Simulation summary

F segregated to the coincidence interface between Ru(0001) and TiN(001), one solute atom per 1.01 nm², matched at 16:11 surface cells, rotated by 4.3°, TiN strained by 3.1% and -0.2%
functional: RPBE
remark: the same calculation in r2SCAN missed its lab check; an idealized interface, with no sites tried inside the TiN
effect of solute on work of separation, per solute atom, Rice-Wang (positive = cohesion-enhancing, negative = embrittling), Ru-side fracture surface carrying the solute: -1.50 eV

Mg at the Mo/TaN coincidence phase boundary, (110) plane of Mo against the Ta-terminated (0001) plane of WC-type TaN, one solute atom per 1.05 nm², matched at 15:14 surface cells, rotated by 0.4°, TaN strained by 1.4% and -0.7%
functional: RPBE
remark: the same calculation in r2SCAN missed its lab check; an idealized interface, with no sites tried inside the TaN
change in ideal work of separation per segregant atom, Rice-Wang thermodynamic model, segregant on the TaN fracture surface (negative if embrittling): -1.42 eV

B substituting for Si at the metastable form of the coincidence interface of C54 TiSi2(001) with N-terminated TiN(111), one solute atom per 1.38 nm², matched at 7:19 surface cells, rotated by 4.2°, TiN strained by -3.1% and -3.6%, with a the shortest axis and c the longest
functional: r²SCAN
remark: this method missed its lab check; an idealized interface, with no sites tried inside the TiN; the clean interface may be only metastable; the fracture surfaces are metastable; may depend strongly on the coverage; the host has moments that may be an artifact; the conductor would break within itself first
change in ideal work of separation per segregant atom, Rice-Wang thermodynamic model, segregant on the TiSi<sub>2</sub> fracture surface (negative if embrittling): -0.42 eV
solute-induced change in the work of separation per unit area, with the solute left on the TiSi<sub>2</sub> fracture surface: -0.05 J/m^2

interfacial W at coincident Cu(111)/3C-SiC(-1-1-1) (C-terminated), one solute atom per 0.72 nm², matched at 13:9 surface cells, rotated by 13.9°, SiC strained by -1.4% and -1.4%
functional: RPBE
remark: the same calculation in r2SCAN missed its lab check; an idealized interface, with no sites tried inside the SiC; includes a transfer of charge that parted faces wouldn't have
change in ideal work of separation per segregant atom, Rice-Wang thermodynamic model, segregant on the SiC fracture surface (negative if embrittling): -0.77 eV

Rh at the Σ19 (116)[1-10] symmetric tilt grain boundary in bcc Mo, one solute atom per 0.61 nm²
functional: r²SCAN
remark: only its sign was checked against measurements
Δ(2γ_int) per solute atom in the Rice-Wang model, solute at its most stable site on either fracture surface (negative = embrittling): -0.16 eV
change in work of separation per area, solute in the most favourable surface site on either side of the fracture: -0.04 J/m^2

Ge at the Σ5 (001) twist grain boundary in fcc Rh, one solute atom per 0.72 nm²
functional: GGA-PBEsol
remark: only its sign in r2SCAN was checked against measurements
Δ(2γ_int) per solute atom in the Rice-Wang model, solute at its most stable site on either fracture surface (negative = embrittling): -0.61 eV

Zn at the coincidence interface of Mo(110) with two sheets of graphene, one solute atom per 1.12 nm², matched at 16:22 surface cells, rotated by 6.2°, graphene strained by -0.1% and -2.6%
functional: r²SCAN+rVV10
remark: the same calculation in r2SCAN missed its lab check; an idealized interface, with no sites tried inside the graphene
effect of solute on work of separation, per solute atom, Rice-Wang (positive = cohesion-enhancing, negative = embrittling), Mo-side fracture surface carrying the solute: -0.15 eV
change in work of separation per unit area (solute on the Mo fracture surface): -0.02 J/m^2

Ti impurity at the coincidence-matched Rh(111)/Ta(110) (bcc) heterointerface, one solute atom per 0.75 nm², matched at 6:5 surface cells, rotated by 19.5°, Ta strained by -0.4% and -2.4%
functional: r²SCAN
remark: this method missed its lab check; an idealized interface, with no sites tried inside the Ta; the host has moments that may be an artifact; the conductor would break within itself first
effect of solute on work of separation, per solute atom, Rice-Wang (positive = cohesion-enhancing, negative = embrittling), Rh-side fracture surface carrying the solute: -0.47 eV
change in work of separation per unit area (solute on the Rh fracture surface): -0.10 J/m^2

Zn-segregated Cu(111)/wz-AlN(000-1) coincidence interface, N-terminated, one solute atom per 0.72 nm², matched at 13:9 surface cells, rotated by 13.9°, AlN strained by -2.2% and -2.2%
functional: GGA-PBEsol
remark: the same calculation in r2SCAN missed its lab check; an idealized interface, with no sites tried inside the AlN; the cell's two interfaces act on each other across the thin layer; the conductor would break within itself first; the fracture surfaces are metastable
effect of solute on work of separation, per solute atom, Rice-Wang (positive = cohesion-enhancing, negative = embrittling), Cu-side fracture surface carrying the solute: 0.13 eV

W in place of an interfacial Al atom in the Al<sub>3</sub>Sc(111)/Ti(0001) coincidence cell, one solute atom per 0.87 nm², matched at 1:4 surface cells, rotated by 0°, Ti strained by -1.6% and -1.6%
functional: RPBE
remark: the same calculation in r2SCAN missed its lab check; an idealized interface, with no sites tried inside the Ti; the conductor would break within itself first
change in ideal work of separation per segregant atom, Rice-Wang thermodynamic model, segregant on the Al<sub>3</sub>Sc fracture surface (negative if embrittling): 0.16 eV

Ru impurity at the coincidence-matched Ir(111)/Ta(110) (bcc) heterointerface, one solute atom per 0.77 nm², matched at 6:5 surface cells, rotated by 19.5°, Ta strained by 0.8% and -1.3%
functional: RPBE
remark: the same calculation in r2SCAN missed its lab check; an idealized interface, with no sites tried inside the Ta; the conductor would break within itself first
effect of solute on work of separation, per solute atom, Rice-Wang (positive = cohesion-enhancing, negative = embrittling), Ta-side fracture surface carrying the solute: -0.21 eV

Ni at the Σ9 (111)/(-1-15)[1-10] asymmetric tilt grain boundary in fcc Cu, one solute atom per 1.00 nm²
functional: GGA-PBEsol
remark: only its sign in r2SCAN was checked against measurements
Δ(2γ_int) per solute atom in the Rice-Wang model, solute at its most stable site on either fracture surface (negative = embrittling): 0.01 eV

Mn substituting for Ni at the coincidence interface of Si-terminated NiSi2(111) with O-terminated α-quartz SiO2(0001), one solute atom per 0.88 nm², matched at 7:4 surface cells, rotated by 19.1°, SiO2 strained by 2.4% and 2.4%
functional: r²SCAN
remark: this method missed its lab check; an idealized interface, with no sites tried inside the SiO2; the partner has distorted; the conductor would break within itself first; the bare oxygen-rich face may have a lower form
change in ideal work of separation per segregant atom, Rice-Wang thermodynamic model, segregant on the NiSi<sub>2</sub> fracture surface (negative if embrittling): -0.69 eV
solute-induced change in the work of separation per unit area, with the solute left on the NiSi<sub>2</sub> fracture surface: -0.13 J/m^2

substitutional Mn on the Ni sublattice at the Σ5 (210)/[001] STGB in fluorite NiSi<sub>2</sub>, one solute atom per 1.30 nm²
functional: GGA-PBEsol
remark: not checked against measurements; the cut leaves faces that lie above the crystal's plain ones
Δ(2γ_int) per solute atom in the Rice-Wang model, solute at its most stable site on either fracture surface (negative = embrittling): 1.38 eV

magnesium segregated at the Ru(0001)∥N-terminated WC-type TaN(0001) coincidence interface, one solute atom per 1.01 nm², matched at 16:13 surface cells, rotated by 13.9°, TaN strained by 2.2% and 2.2%
functional: r²SCAN
remark: this method missed its lab check; an idealized interface, with no sites tried inside the TaN; the fracture surfaces are metastable
effect of solute on work of separation, per solute atom, Rice-Wang (positive = cohesion-enhancing, negative = embrittling), Ru-side fracture surface carrying the solute: 0.59 eV
change in work of separation per unit area (solute on the Ru fracture surface): 0.09 J/m^2

C replacing Si at the bilayer graphene/C54 TiSi<sub>2</sub>(001) coincidence interface, one solute atom per 0.59 nm², matched at 1:4 surface cells, rotated by 0.1°, graphene strained by -2.8% and -3.4%, with a the shortest axis and c the longest
functional: r²SCAN+rVV10
remark: the same calculation in r2SCAN missed its lab check; an idealized interface, with no sites tried inside the graphene; the fracture surfaces are metastable
change in ideal work of separation per segregant atom, Rice-Wang thermodynamic model, segregant on the TiSi<sub>2</sub> fracture surface (negative if embrittling): -0.61 eV
solute-induced change in the work of separation per unit area, with the solute left on the TiSi<sub>2</sub> fracture surface: -0.17 J/m^2

Ag substituting for Rh at the Σ3 (111)[1-10] symmetric tilt grain boundary in CsCl-type RhAl, one solute atom per 0.61 nm²
functional: r²SCAN
remark: not checked against measurements; the fracture surfaces are metastable
Δ(2γ_int) per solute atom in the Rice-Wang model, solute at its most stable site on either fracture surface (negative = embrittling): -1.70 eV
change in work of separation per area, solute in the most favourable surface site on either side of the fracture: -0.44 J/m^2
FS segregation energy of the solute from a substitutional site in bulk RhAl, minimum-energy site on either fracture surface (negative = bound): -2.99 eV

Ru occupying Si sites at the coincidence-lattice interface of tetragonal WSi<sub>2</sub>(110) against Ti-terminated TiN(111), one solute atom per 0.71 nm², matched at 4:9 surface cells, rotated by 0.2°, TiN strained by 1.2% and 0.4%
functional: RPBE
remark: the same calculation in r2SCAN missed its lab check; an idealized interface, with no sites tried inside the TiN; the conductor would break within itself first
change in ideal work of separation per segregant atom, Rice-Wang thermodynamic model, segregant on the TiN fracture surface (negative if embrittling): 0.63 eV

tungsten substituting for aluminum at the coincidence interface of NiAl(110) with body-centered cubic tantalum (110), one solute atom per 0.70 nm², matched at 2:3 surface cells, rotated by 0°, Ta strained by 0.1% and 0.1%
functional: GGA-PBEsol
remark: the same calculation in r2SCAN missed its lab check; an idealized interface, with no sites tried inside the Ta; the conductor would break within itself first
change in ideal work of separation per segregant atom, Rice-Wang thermodynamic model, segregant on the NiAl fracture surface (negative if embrittling): 0.19 eV

silicon at the Σ9 (221)[1-10] symmetric tilt grain boundary in bcc tungsten, one solute atom per 0.90 nm²
functional: r²SCAN
remark: only its sign was checked against measurements
Δ(2γ_int) per solute atom in the Rice-Wang model, solute at its most stable site on either fracture surface (negative = embrittling): -0.36 eV
change in work of separation per area, solute in the most favourable surface site on either side of the fracture: -0.06 J/m^2

Cl substituting for Co at the coincidence interface of B20 CoSi(001) with TiN(001), one solute atom per 0.77 nm², matched at 4:9 surface cells, rotated by 0°, TiN strained by -2.4% and -2.4%
functional: GGA-PBEsol
remark: the same calculation in r2SCAN missed its lab check; an idealized interface, with no sites tried inside the TiN; the interface was relaxed in a higher electronic state
change in ideal work of separation per segregant atom, Rice-Wang thermodynamic model, segregant on the CoSi fracture surface (negative if embrittling): -3.19 eV

Ti substituting for Co at the coincidence interface of Si-terminated CoSi2(111) with N-terminated WC-type TaN(0001), one solute atom per 0.86 nm², matched at 7:12 surface cells, rotated by 10.9°, TaN strained by -2.2% and -2.2%
functional: r²SCAN
remark: this method missed its lab check; an idealized interface, with no sites tried inside the TaN; a lower structure may exist; the clean interface may be only metastable; the conductor would break within itself first; the fracture surfaces are metastable
change in ideal work of separation per segregant atom, Rice-Wang thermodynamic model, segregant on the CoSi<sub>2</sub> fracture surface (negative if embrittling): 2.52 eV
solute-induced change in the work of separation per unit area, with the solute left on the CoSi<sub>2</sub> fracture surface: 0.47 J/m^2

Ge at the Rh/β-Si<sub>3</sub>N<sub>4</sub> coincidence phase boundary, (111) plane of Rh against (0001) plane of β-Si<sub>3</sub>N<sub>4</sub>, one solute atom per 1.56 nm², matched at 25:3 surface cells, rotated by 30°, Si3N4 strained by 2% and 2%
functional: RPBE
remark: the same calculation in r2SCAN missed its lab check; an idealized interface, with no sites tried inside the Si3N4; the fracture surfaces are metastable
effect of solute on work of separation, per solute atom, Rice-Wang (positive = cohesion-enhancing, negative = embrittling), Rh-side fracture surface carrying the solute: -0.04 eV

interfacial Be in the Cu(111)/N-TiN(111) coincidence interface (N-terminated TiN), one solute atom per 0.66 nm², matched at 4:3 surface cells, rotated by 30°, TiN strained by -2.4% and -2.4%
functional: GGA-PBEsol
remark: the same calculation in r2SCAN missed its lab check; an idealized interface, with no sites tried inside the TiN
effect of solute on work of separation, per solute atom, Rice-Wang (positive = cohesion-enhancing, negative = embrittling), Cu-side fracture surface carrying the solute: 0.98 eV